Simulation summary

We ran RPBE on Cu self-diffusion along the coincidence interface of Cu(111) with W(110) (CSL-type match of 10:8 surface cells, in-plane rotation 5.3°, W strain -0.3% and -2.3%) (remark: the same calculation in r2SCAN missed its lab check; an idealized interface) and found that its activation energy for diffusion along [1̄01] (including any defect formation energy) is 1.65 eV, its activation energy for diffusion along [12̄1] (including any defect formation energy) is 1.53 eV and its minimum activation energy over directions, referenced to bulk diffusion is -0.16 eV.

We ran r²SCAN-D4//ωB97X-D3(BJ) on gaseous IrCp (remark: the singlet is spin-contaminated, so the true gap may be twice this; strong spin-orbit coupling is left out) and found that its spin-state splitting (singlet minus triplet) is 35.9 kJ/mol.

We ran HSE06 ΔSCF on r²SCAN+rVV10 geometries on an Al atom (bonded to 3 C, and to O of the surface) of intact adsorbed AlMe3 on Si(100)-2×1 surface saturated with H–Si–Si–OH dimers, all oriented the same way within a row (0.85 nm⁻² coverage) (remark: its lab check passed, but had no case like this; its calibration, in a metal, may not carry over; at best metastable, as a reacted form is lower) and found that its E_B(Al 2p3/2) (adsorbate-free surface E_vac = 0, calibrated to one experimental line) is 76.72 eV.

When B on the N site in c-boron nitride (lowest formation energy configuration for each q) is calculated with HSE06 (remark: it may have changed its form; not checked against measurements), the thermodynamic transition level (-1/-2) relative to the valence band maximum, uniaxial stress along [110] giving -1% strain, energetically preferred orientation is 3.906 eV.

We ran r²SCAN+rVV10//rev-vdW-DF2 on Ru(CH₂CHCH₂)* → Ru(CH₂CHCH)* + H* on Ru(0001) (remark: the same calculation in rev-vdW-DF2 missed its lab check) and found that its E_a from the adsorbed reactant is 0.30 eV.

We ran a collision-limit estimate on ωB97M-V//PBE0-D3(BJ) on the gas-phase reaction SbCl2(NMe2) → SbCl2 + NMe2 (remark: not checked against measurements) and found that its log10 of an upper bound on the high-pressure rate constant in s⁻¹ at 200 °C is -6.3, its log10 of an upper bound on the high-pressure rate constant in s⁻¹ at 300 °C is -1.9 and its log10 of an upper bound on the high-pressure rate constant in s⁻¹ at 400 °C is 1.2.

We ran rev-vdW-DF2//PBE0-D3(BJ) on the gas-phase reaction CH3CH(CH3)NHCCH → CH3CHCH3 + CHCNH (remark: not checked against measurements) and found that its reaction enthalpy at 298 K is 260.5 kJ/mol.

When Mg substituting for one Cu atom at a depth of 2.5 Å in Cu(110) is calculated with rev-vdW-DF2, the vertical position of Mg above the clean surface's outermost atoms is -2.42 Å, the shift of Mg from its lattice site is 0.05 Å, the Mg–Cu nearest-neighbour distance is 2.53 Å, the Mg Bader charge is 1.50 e and the greatest distance moved by a host atom is 0.11 Å.

When an O atom (bonded to 3 In and 1 Zn; 2.73 Å from the defect) at an O vacancy (charge +2; the missing O was bonded to 3 In; nearest metals In at 2.1 Å, In at 2.6 Å, In at 3.4 Å, In at 3.5 Å and In at 3.5 Å) in a-In-Zn-O (cation ratio In:Zn = 2:1) is calculated with LAK on r²SCAN geometries (remark: such values missed their lab check; a learned potential made the glass), the ¹⁷O NMR quadrupolar coupling parameter C_Q is -2.91 MHz.

When an O atom (bonded to 3 In and 1 Zn; 3.59 Å from the defect) at an O vacancy holding one H (charge -1; as H on metal; the missing O was bonded to 1 In and 3 Zn; nearest metals Zn at 2.0 Å, Zn at 2.1 Å, Zn at 2.4 Å, In at 2.5 Å and Zn at 3.1 Å) in a-In-Zn-O (cation ratio In:Zn = 1:3) is calculated with r²SCAN (remark: such values missed their lab check; a learned potential made the glass; it may ionize in a larger cell; metals trap two of the electrons, and in HSE06 such forms are almost never as stable as charge +1; includes a lasting rearrangement of the glass), the ¹⁷O NMR quadrupolar coupling parameter C_Q is 2.90 MHz and the η_Q is 0.87.

When the (211) surface of Mo3Si (space group Pm-3n) (outer planes as cut: Mo2/Mo2/Mo2Si2/Mo2 at depths of 0.0/1.0/1.5/2.0 Å) is calculated with rev-vdW-DF2 (remark: not checked against measurements), the work function φ is 4.03 eV.

We ran r²SCAN+rVV10//rev-vdW-DF2 on SiHF₃* → SiF₃* + H* on Ir(111) (remark: not checked against measurements) and found that its ΔE_rxn (species adsorbed separately) is -1.77 eV.

We ran BEEF-vdW on rev-vdW-DF2 geometries on an ordered monolayer of the aminosilane C10H17NSi (O-H* + R-SiMe2(NMe2) → O-SiMe2R* + HNMe2, R = phenyl) on hydroxylated α-Al₂O₃(0001) slab with 15.3 bridging OH per nm² of surface (2.04 molecules/nm², 2 per cell) (remark: not checked against measurements) and found that its per-molecule reaction energy ΔE_r (from the uncoated surface and gaseous reactant, ΔE_r < 0 favorable) is -0.35 eV.

We ran ωB97M-V//ωB97X-D3(BJ) on the gas-phase dissociation AlBr3(PMe3)⁺ → AlBr2(PMe3) + Br⁺ (remark: not checked against measurements) and found that its reaction energy for dissociation at 0 K is 7.23 eV.

When gaseous ZrF3 (name: zirconium trifluoride) is calculated with binary-encounter-Bethe (BEB) theory on Hartree-Fock orbitals with an ωB97M-V threshold (remark: not checked against measurements; Hartree-Fock's electronic state may differ from DFT's), the peak electron-impact total ionization cross section (TICS) is 6.55 Å² and the peak position of the electron-impact ionization cross section is 110 eV.

We ran PBEsol on r²SCAN geometries on Pd replacing Al at an intrinsic superlattice stacking fault with (111) fault plane in scandium trialuminide (Al₃Sc) (space group Pm3̄m, no. 221) (displacement vector 1/3[1̄1̄2]) (remark: not checked against measurements; the reference site may not be converged) and found that its ΔE_seg (site adjacent to the fault plane, nearest position, negative = segregation favored) is -0.172 eV.

We ran HSE06 on r²SCAN+rVV10 geometries on a MoSe₂/WSe₂/MoSe₂ trilayer with a 3R-type lower interface and a 2H-type upper interface (AbA BcB CbC) (stacking written from the bottom layer up, anion sites capitalized, lattice mismatch fully accommodated by strain) (remark: not checked against measurements) and found that its computed band gap is 1.53 eV.

When B2 RhBe (DFT-r2SCAN optimised crystal structure) is calculated with r²SCAN, the ballistic-limit conductance per cross-sectional area, current crossing the (001) plane is 1.35 ×10¹⁵ S/m², the ballistic-limit conductance per cross-sectional area, current crossing the (110) plane is 1.37 ×10¹⁵ S/m² and the ballistic-limit conductance per cross-sectional area, current crossing the (111) plane is 1.39 ×10¹⁵ S/m².

When an O atom (bonded to 2 In and 2 Ga at 1.91 to 2.28 Å) in amorphous In-Ga-Zn-O (In:Ga:Zn = 3:1:2) (pristine structure from quench run 2) is calculated with r²SCAN (remark: such values missed their lab check; a learned potential made the glass), the ¹⁷O NMR quadrupolar coupling parameter C_Q is -2.60 MHz and the η_Q is 0.39.

When an O vacancy with 2 N in place of 2 O beside it near the interface of amorphous SiO₂ on amorphous InGaZnO₄ (z = 0.8 Å into amorphous InGaZnO₄, with z = 0 at interface 1) is calculated with r²SCAN (remark: one site in one model; a metastable level in HSE06; includes a wider rearrangement of the stack; the same calculation in HSE06 missed its lab check), the E(+1/0) − E_V, with E_V of amorphous InGaZnO₄ is 0.54 eV.

When a pair of neutral Tc and Au atoms in vacuum (most stable electronic state found, E = 0 for the dissociated atoms) is calculated with scalar-relativistic r²SCAN (remark: not checked against measurements), the energy relative to the separated atoms at R = 0.9 Å is 425.0 eV and the energy relative to the separated atoms at R = 1 Å is 259.2 eV.

When the reaction CH2C(O)CHC(CH2)O* → CH2CCHC(CH2)O* + O* on Mo(111) is calculated with rev-vdW-DF2 (remark: this method missed its lab check), the E_a from the adsorbed reactant is 0.75 eV.

When acetylacetonate adsorbed on Ni(111) (0.85 nm² cell, acac: acetylacetonate) is calculated with optB88-vdW//rev-vdW-DF2 (remark: not checked against measurements), the mean formation energy per adsorbate at 1.2 per nm², referenced to CH₄(g), H₂O(g) and H₂(g) is 4.12 eV, the mean formation energy per adsorbate at 2.4 per nm², referenced to CH₄(g), H₂O(g) and H₂(g) is 4.18 eV, the mean formation energy per adsorbate at 3.5 per nm², referenced to CH₄(g), H₂O(g) and H₂(g) is 4.52 eV and the mean formation energy per adsorbate at 4.7 per nm², referenced to CH₄(g), H₂O(g) and H₂(g) is 4.94 eV.

We ran r²SCAN+rVV10 on the reaction Si-C + NH3 → Si-NH2 + H-C of one molecule with one Si-C bond in H-free amorphous silicon oxycarbide with 9 at.% C (Si₄₂C₁₀O₆₄ model) (at one 1.94 Å bond picked for a low transition state, with the attacked Si bonded to 3 O and 1 C, and the leaving C to 4 Si at angles of 106°, 110° and 114° to the bond, before the molecule comes) (remark: the glass is a bond-switching model) and found that its Bader charge on the attacked Si atom is 3.09 e and its Bader charge of the leaving carbon is -2.74 e.

We ran LDA on r²SCAN geometries on slip by 1/2[11̄0] on the (111) plane in carbon (C) (space group Fd3̄m, no. 227) (shuffle set, 2% biaxial tensile strain in the slip plane) (remark: not checked against measurements) and found that its unstable stacking energy, atoms relaxed only perpendicular to the fault plane is 9931 mJ/m².

When Yb-doped rocksalt AlN with 33.3% of the cation sites substituted (0 GPa, Al₃₂Yb₁₆N₄₈ quasirandom supercell, single configuration) is calculated with r²SCAN (remark: not checked against measurements), the unit-cell parameter a is 4.369 Å.

We ran transition-state theory on rev-vdW-DF2//r²SCAN+rVV10 on the reaction O-H* + Hf(NEtMe)4 → O-Hf(NEtMe)3* + HNEtMe (Hf(NEtMe)4 = tetrakis(ethylmethylamido)hafnium) at a full inhibitor layer of trimethoxy(propyl)silane (bound by Si(nPr)(OMe)3 + H* → SiC5H13O2* + CH4O; 2.5 per nm²), less one molecule per cell, on non-crystalline HfO₂ with 6.7 surface OH groups per square nanometer (at a gas pressure of 10 Pa, in a 1.19 nm² simulation cell) (remark: not checked against measurements; crowded by its periodic images; one patch of a glass that a learned potential made; with estimated vibrations) and found that its Arrhenius activation energy E_a with the adsorbed state as initial state, T = 250 °C is 1.39 eV and its log10 of the forward rate constant from the adsorbed state (s⁻¹) at 250 °C is -3.3.

When an O atom (bonded to 1 In, 1 Ga and 1 Zn; to 1 In, 1 Ga and 2 Zn without the defect; 2.74 Å from the defect) at interstitial H (charge -1; as a hydroxyl; nearest metals Ga at 2.3 Å, Zn at 2.4 Å, Zn at 2.7 Å, Zn at 2.8 Å and In at 3.0 Å) in amorphous In-Ga-Zn-O (In:Ga:Zn = 1:3:6) is calculated with HSE06 on r²SCAN geometries (remark: such values missed their lab check; a learned potential made the glass; metals trap two of the electrons, and in HSE06 such forms are almost never as stable as charge +1; the sign means little, as η is near 1), the ¹⁷O NMR quadrupolar coupling parameter C_Q is 3.54 MHz.

When CH2N adsorbed on Si-terminated IrSi(011) (axes b < a < c) is calculated with rev-vdW-DF2 (remark: this method missed its lab check), the E_form (ref. CH₄(g), NH₃(g), H₂(g)) is 1.52 eV.

When the reaction O-H* + SiMe3(NMe2) → O-SiMe3* + HNMe2 (SiMe3(NMe2) = (dimethylamino)trimethylsilane) on methylated a-SiO₂ slab modeling SiOCH, bearing 2.8 Si-CH₃ groups and 1.4 OH groups per nm² (A = 1.45 nm² per cell) is calculated with HSE06-D3(BJ)//r²SCAN+rVV10 (remark: r2SCAN+rVV10 missed its lab check on barriers; one patch of a glass that a learned potential made; the slab may have a lower form), the barrier height measured from the adsorbed state is 0.58 eV and the transition-state energy relative to the separated reactants is -0.30 eV.

We ran HSE06 on diffusion of O-site Cl via O vacancies in monoclinic zirconium oxide (space group P2₁/c, no. 14) (path: the lowest for long-range travel within one plane, charge +3) (remark: a rival form or path lies close; not checked against measurements) and found that its migration volume (positive if pressure raises the barrier) is -4.0 Å³, its biaxial strain sensitivity of the activation energy for migration, (001) plane, tension positive is -109 meV/% and its strain derivative of the migration barrier for uniaxial stress along [100] (tensile strain positive) is 54 meV/%.

We ran r²SCAN on an In self-interstitial in indium gallium zinc oxide (InGaZnO₄) (space group P2/m, no. 10) (Ga and Zn ordered in rows, charge +3, on the In site with 6 O at 2.17 to 2.23 Å, atom: In with 5 O at 2.03 to 2.20 Å and 1 Zn at 2.90 Å, part of the defect) and found that its net Bader charge on In in the ground state is 1.89 e.